Calculated properties

Within optB88-vdW on rev-vdW-DF2 geometries, an ordered monolayer of the phosphonic acid C12H11O3P (R-PO(OH)2 → RPO3H* + ½ H2, R = biphenyl-4-yl) on clean Ru(0001) single-crystal surface (3.97 × 10¹⁴ molecules/cm², 2 per cell) (remark: not checked against measurements; noisy by about 0.05 eV) is found to have a bare-surface work function Φ0 of 5.33 eV.
Within rev-vdW-DF2//r2SCAN+rVV10, the reaction NH2* + EtOH → OEt* + NH3 (EtOH = ethanol) on NH2/NH-terminated amorphous Si3N4 (4.3 NH2/nm², 4.3 NH/nm²) (1.16 nm² periodic slab model) (remark: r2SCAN+rVV10 missed its lab check on barriers; its edge-sharing tetrahedra may be unusually reactive; one patch of a glass that a learned potential made; the slab has a lower form) is found to have a ΔE‡ (from the adsorbed state) of 1.53 eV and an ETS relative to the separated reactants of 0.72 eV.
Within LAK + Landauer transport, the Σ53 (950)[001] symmetric tilt grain boundary in bcc Mo (remark: the same calculation in r2SCAN missed its lab check) is found to have a resistance–area product (RA) of 0.873 fΩ m², a 1 − T̄ (T̄ = mean electron transmission probability) of 50.3 % and a Landauer G/A of 0.5764 ×10¹⁵ S/m².
An O atom (bonded to 1 In and 2 Ga; to 1 In, 2 Ga and 1 Zn without the defect; 2.82 Å from the defect) at an O vacancy holding two H (charge 0; as two H on metals; the missing O was bonded to 1 In, 1 Ga and 2 Zn; nearest metals Ga at 1.9 Å, Zn at 2.1 Å, Zn at 3.1 Å, In at 3.3 Å and In at 3.4 Å) in melt-quenched amorphous InGaZnO4 (quench rate 270 K/ps) was studied in DFT-r2SCAN (remark: not checked against measurements; a learned potential made the glass; includes a lasting rearrangement of the glass; with the core hole its sign may differ), where its initial-state O 1s core-level binding energy shift relative to the O average in the defect-free film equals -0.26 eV and its initial-state O 1s core-level binding energy shift relative to the same atom in the defect-free structure equals -0.59 eV.
Within DFT-r2SCAN, Pd_Si in 4H-SiC (space group P6_3mc) (4H structure, defect on Si_h with net charge -1 and 3 unpaired electrons) is found to have a d(Pd–C) for the 3 closest C atoms of 2.08 angstrom, a Pd–C bond-stretching stiffness for each of the 3 C atoms closest to Pd of 7.6 eV/Å², a separation between palladium and its 4th closest neighboring carbon atom of 2.10 angstrom and a spring constant along the line from palladium to the 4th closest carbon atom of 7.3 eV/Å².
Within PBEsol ΔSCF on r2SCAN+rVV10 geometries, a Cl atom (in Cl3Ti; bonded to Ti, and to Si of the surface; one of 2 alike) of reacted TiCl4 (split into Cl3Ti (on Co and Si) and Cl (on Co and Si)) on adsorbate-free (111) surface of CoSi2 with Si/Co/Si as its top three atomic layers (at a coverage of 0.91/nm²) (remark: not checked against measurements; other products may be lower) is found to have a Cl 2p3/2 CLS vs. Ti-bonded Cl in gas-phase TiCl4 (WF of the adsorbate-free surface added) of -2.06 eV.
An O atom (bonded to 3 In and 1 Zn; 3.79 Å from the defect) at interstitial H (charge -1; as a hydroxyl; nearest metals Ga at 2.4 Å, In at 2.4 Å, Zn at 2.6 Å, In at 2.8 Å and In at 3.1 Å) in amorphous multicomponent oxide with In, Ga and Zn cations in a mole ratio of 10:1:1 was studied in HSE06 on r2SCAN geometries (remark: such values missed their lab check; a learned potential made the glass; metals trap two of the electrons, and in HSE06 such forms are almost never as stable as charge +1; includes a lasting rearrangement of the glass), where its ¹⁷O quadrupolar coupling constant C_Q equals -1.03 MHz.
The reaction O-H* + HfI4 → O-HfI3* + HI at a full inhibitor layer of bis(dimethylamino)dimethylsilane (bound by SiMe2(NMe2)2 + H* → SiC4H12N* + C2H7N; 1.7 per nm²) on amorphous HfO2 film surface with an areal OH density of 6.7/nm² (1.19 nm² periodic slab model) was studied in ωB97M-V//r2SCAN+rVV10 (remark: not checked against measurements; an unconfirmed saddle; one patch of a glass that a learned potential made; other bonds change too), where its ETS relative to the separated reactants equals -1.44 eV and its shift of the transition-state energy by the inhibitor, inhibited less uninhibited surface, each at its best site equals 0.81 eV.